formula  symmetry  theory  calculated minimum vertical band gap [eV]
Ba3SrZn3F14  P31m  PBEsol  4.883